Simulation summary

[r2SCAN meta-GGA] NiSi (space group Pnma), Pt_Ni–C_Ni pair (with C off-center), MnP-type lattice, 96-site supercell, 3.37 Å apart on sites 2.69 Å apart, with 1 host neighbour(s) in common, C next to 4 Si and 1 Ni (remark: not checked against measurements; may include binding to the vacancy beside C; the interaction reaches far, so further shells and periodic images may matter): pair binding energy (positive when binding is favorable) = -0.092 eV
[PBEsol on rescaled r2SCAN geometries] Mo (space group Im-3m), interstitial-substitutional N-P pair (P on the Mo site), 108-atom host supercell (remark: not checked against measurements; the interaction reaches far, so further shells and periodic images may matter): binding energy (most stable structure identified, positive for attraction and negative for repulsion) = 0.674 eV
[RPBE on rescaled r2SCAN geometries] Ir (space group Fm-3m), Ti-H pair (Ti on Ir's site and interstitial H), 108-site supercell, 4.30 Å apart, sharing 1 host neighbour, H beside 6 Ir (remark: not checked against measurements): pair binding energy (positive when binding is favorable) = 0.034 eV
[PBEsol on rescaled r2SCAN geometries] Ru (space group P6_3/mmc), pair of an off-centre F in a vacant Ru site and a substitutional S on the Ru site, 96-site supercell, pair separation 3.62 Å, lattice-site separation 3.79 Å, no common host neighbors, F coordinated by 3 Ru (remark: the same calculation in r2SCAN missed its lab check on indium's pairs in Cu and Ag; may include binding to the vacancy beside F; the interaction reaches far, so further shells and periodic images may matter): pair binding energy (positive when binding is favorable) = 0.199 eV
[r2SCAN+rVV10] isolated Sn atom on substrate-free 1H-WSe2 single layer with two side-by-side through-thickness Se divacancies (remark: this method missed its lab check): E_bind at the most favourable binding site, free-atom reference, positive when bound = 3.68 eV, saddle-point energy for passing through, measured from the free-atom limit = -2.07 eV, energy at the most stable site relative to bulk Sn = -0.29 eV, transition-state energy for passing through the sheet, relative to bulk Sn = 1.32 eV, energy at the most stable site relative to an adatom on the pristine sheet = -2.70 eV, energy of the penetration transition state referenced to the adatom on the pristine sheet = -1.09 eV
[PBEsol on rescaled r2SCAN geometries] Cu (space group Fm-3m), interstitial N paired with V substituting for Cu, 108-atom host supercell (remark: not checked against measurements): binding energy (most stable structure identified, positive for attraction and negative for repulsion) = 1.580 eV
[rev-vdW-DF2 on r2SCAN+rVV10 geometries] one Se atom on free-standing monolayer 1H-WSe2 with two Se vacancies, one in each face and as close as they can be (remark: barely checked against measurements): E_ads at the preferred site (vs. isolated atom, > 0 if bound) = 5.09 eV, energy relative to an adatom on the pristine sheet, at its deepest site = -3.65 eV
[RPBE on r2SCAN+rVV10 geometries] one Sc atom on suspended single-layer 1H-WS2 with a pair of neighbouring V_S in the upper face (remark: the same calculation in r2SCAN+rVV10 missed its lab check): E_bind at the most favourable binding site, free-atom reference, positive when bound = 4.16 eV, saddle-point energy for passing through, measured from the free-atom limit = 1.23 eV, energy at the most stable site relative to an adatom on the pristine sheet = -2.98 eV, energy of the penetration transition state referenced to the adatom on the pristine sheet = 2.41 eV
[rev-vdW-DF2 on r2SCAN+rVV10 geometries] one Br atom on freestanding graphene with a di-vacancy (remark: barely checked against measurements): E_ads at the preferred site (vs. isolated atom, > 0 if bound) = 1.16 eV, energy relative to ½ Br2, at its deepest site = 0.08 eV, energy relative to an adatom on the pristine sheet, at its deepest site = -0.30 eV
[rev-vdW-DF2 on r2SCAN+rVV10 geometries] isolated Li atom on suspended defect-free single-layer 2H-MoS2, strained 6% biaxially in tension (remark: the same calculation in r2SCAN+rVV10 missed its lab check): E_bind at the most favourable binding site, free-atom reference, positive when bound = 2.55 eV, saddle-point energy for passing through, measured from the free-atom limit = 0.65 eV
[RPBE on rescaled r2SCAN geometries] Co (space group Fm-3m), substitutional-interstitial Cu-C pair (Cu on the Co site), 108-site supercell, pair separation 3.95 Å, 1 common host neighbor, C coordinated by 6 Co (remark: not checked against measurements): pair binding energy (positive when binding is favorable) = -0.010 eV
[RPBE on rescaled r2SCAN geometries] Al (space group Fm-3m), H-S pair, with H interstitial and S substituting off-center for Al,, 108-site supercell, pair separation 4.40 Å, 1 common host neighbor, H coordinated by 4 Al and S by 4 Al (remark: not checked against measurements; may include binding to the vacancy beside S): pair binding energy (positive when binding is favorable) = 0.012 eV
[RPBE on rescaled r2SCAN geometries] CuAl2 (space group I4/mcm), substitutional-interstitial Mn-H pair (Mn on the Cu site), θ-phase, 96 lattice sites per supercell, pair distance 3.39 Å, sharing 1 host neighbour, H sitting next to 2 Al atoms (remark: not checked against measurements; the functionals find different magnetic states): pair binding energy (positive when binding is favorable) = 0.031 eV
[r2SCAN+rVV10] isolated Al atom on suspended defect-free single-layer 2H-WSe2, strained 6% biaxially in tension (remark: this method missed its lab check; at its deepest site the atom has taken the place of one W, which it pushed off): E_bind at the most favourable binding site, free-atom reference, positive when bound = 2.78 eV, energy at the most stable site relative to bulk Al = 0.95 eV
[rev-vdW-DF2 on r2SCAN+rVV10 geometries] one O atom on free-standing graphene with a four-atom hole (one C and its three neighbours) whose 6 rim atoms each carry one H (remark: barely checked against measurements): E_ads at the preferred site (vs. isolated atom, > 0 if bound) = 5.11 eV, energy relative to ½ O2, at its deepest site = -2.04 eV, energy relative to an adatom on the pristine sheet, at its deepest site = -2.93 eV
[rev-vdW-DF2 on r2SCAN+rVV10 geometries] defect-free freestanding 1H-WS2 monolayer with one H atom on it (remark: barely checked against measurements): E_ads at the preferred site (vs. isolated atom, > 0 if bound) = 0.54 eV, energy relative to ½ H2, at its deepest site = 1.88 eV
[r2SCAN+rVV10] one Zr atom on suspended single-layer 1T-PtS2 with a closest-spaced pair of V_S, one per face (remark: this method missed its lab check; the empty opening is metastable; a lower state that displaces an atom of the sheet isn't counted): E_bind at the most favourable binding site, free-atom reference, positive when bound = 7.40 eV, energy at the most stable site relative to bulk Zr = -1.45 eV, energy at the most stable site relative to an adatom on the pristine sheet = -1.93 eV
[rev-vdW-DF2 on r2SCAN+rVV10 geometries] one cadmium atom on an unsupported, defect-free monolayer of 1T-TiS2 (remark: the same calculation in r2SCAN+rVV10 missed its lab check): E_bind at the most favourable binding site, free-atom reference, positive when bound = 0.31 eV, saddle-point energy for passing through, measured from the free-atom limit = 2.82 eV
[rev-vdW-DF2 on r2SCAN+rVV10 geometries] single In adatom on free-standing pristine monolayer h-BN under 4% biaxial tensile strain (remark: the same calculation in r2SCAN+rVV10 missed its lab check): E_bind at the most favourable binding site, free-atom reference, positive when bound = 0.33 eV, saddle-point energy for passing through, measured from the free-atom limit = 7.71 eV
[RPBE on r2SCAN+rVV10 geometries] one Sc atom on free-standing monolayer 1H-MoSe2 with two Se vacancies, one in each face and as close as they can be (remark: the same calculation in r2SCAN+rVV10 missed its lab check): E_bind at the most favourable binding site, free-atom reference, positive when bound = 3.78 eV, saddle-point energy for passing through, measured from the free-atom limit = -1.35 eV, energy at the most stable site relative to an adatom on the pristine sheet = -2.49 eV, energy of the penetration transition state referenced to the adatom on the pristine sheet = -0.05 eV
[RPBE on rescaled r2SCAN geometries] Rh (space group Fm-3m), interstitial-interstitial H–N complex, 108-atom host supercell (remark: not checked against measurements): binding energy (most stable structure identified, positive for attraction and negative for repulsion) = -0.012 eV
[PBEsol on rescaled r2SCAN geometries] RuAl (space group Pm-3m), C-H pair (interstitial C and interstitial H), CsCl type structure, 108-site supercell, 3.10 Å apart, sharing 1 host neighbour, C beside 2 Al and 4 Ru, H beside 2 Ru and 2 Al (remark: not checked against measurements): pair binding energy (positive when binding is favorable) = -0.019 eV
[PBEsol on rescaled r2SCAN geometries] W (space group Im-3m), substitutional-interstitial Al-O pair (Al on the W site), 108-atom host supercell (remark: not checked against measurements; the interaction reaches far, so further shells and periodic images may matter): binding energy (most stable structure identified, positive for attraction and negative for repulsion) = 1.308 eV
[HSE06+rVV10 on r2SCAN+rVV10 geometries] Sc adatom on free-standing single-layer 1T-PtSe2 with a V_Pt monovacancy (remark: the same calculation in r2SCAN+rVV10 missed its lab check; may not be converged; the atom pulls one of the sheet's from its place; a much deeper state that heals the lattice may be missing): E_bind at the most favourable binding site, free-atom reference, positive when bound = 10.14 eV, energy at the most stable site relative to an adatom on the pristine sheet = -5.87 eV
[r2SCAN+rVV10] one Ca atom on free-standing monolayer 1T-PtSe2 with one Se vacancy in the upper face (remark: this method missed its lab check): E_bind at the most favourable binding site, free-atom reference, positive when bound = 4.47 eV, saddle-point energy for passing through, measured from the free-atom limit = -2.24 eV, energy at the most stable site relative to bulk Ca = -2.24 eV, transition-state energy for passing through the sheet, relative to bulk Ca = -0.01 eV, energy at the most stable site relative to an adatom on the pristine sheet = -1.57 eV, energy of the penetration transition state referenced to the adatom on the pristine sheet = 0.66 eV
[HSE06-D3(BJ) on r2SCAN+rVV10 geometries] one P atom on free-standing monolayer h-BN with a single B vacancy whose 3 rim atoms are replaced by O (remark: barely checked against measurements): E_ads at the preferred site (vs. isolated atom, > 0 if bound) = 0.17 eV, energy relative to an adatom on the pristine sheet, at its deepest site = 0.00 eV
[rev-vdW-DF2 on r2SCAN+rVV10 geometries] single Y atom on freestanding InSe monolayer with one Se vacancy in the top Se layer (remark: the same calculation in r2SCAN+rVV10 missed its lab check; a lower state that displaces an atom of the sheet isn't counted): E_bind at the most favourable binding site, free-atom reference, positive when bound = 3.92 eV, energy at the most stable site relative to an adatom on the pristine sheet = -0.38 eV
[r2SCAN+rVV10] one Sc atom on a perfect GaSe monolayer without a substrate (remark: this method missed its lab check; may not be converged; a lower state that displaces an atom of the sheet isn't counted): E_bind at the most favourable binding site, free-atom reference, positive when bound = 2.48 eV, energy at the most stable site relative to bulk Sc = 1.71 eV
[HSE06+rVV10 on r2SCAN+rVV10 geometries] single Sc atom on suspended h-BN monolayer with a tetravacancy centred on one N whose 6 edge atoms are substituted by O (remark: the same calculation in r2SCAN+rVV10 missed its lab check): E_bind at the most favourable binding site, free-atom reference, positive when bound = 1.14 eV, saddle-point energy for passing through, measured from the free-atom limit = -1.01 eV, energy at the most stable site relative to an adatom on the pristine sheet = -0.86 eV, energy of the penetration transition state referenced to the adatom on the pristine sheet = -0.73 eV